First-principles data

With r2SCAN meta-GGA, we obtain for CuAl3PN5 (space group P-421m) a density of 4.06 g/cc, a formation energy ΔE_cp relative to the most competing phases of 14 meV atom⁻¹ and an E_coh of 5.31 eV atom⁻¹.

With r²SCAN+rVV10, we obtain for Ni5Al4Se12 (space group P2/m) a density of 5.20 g/cc, an E_coh of 4.04 eV atom⁻¹ and a N(E_F) of 0.155 per eV per atom.

Calculations on ordered Ba0.5Sr2.5FeGaO6 (space group Amm2) with r²SCAN+U yield a density of 5.44 g/cc and a formation energy ΔE_cp relative to the most competing phases of 41 meV atom⁻¹.

Calculations on Sr2Hf3Zn7 intermetallic (space group R-3m) with r²SCAN+rVV10 yield a density of 7.26 g/cc, a formation energy ΔE_cp relative to the most competing phases of 12 meV atom⁻¹, an E_coh of 3.23 eV atom⁻¹ and a N(E_F) of 0.50 per eV per atom.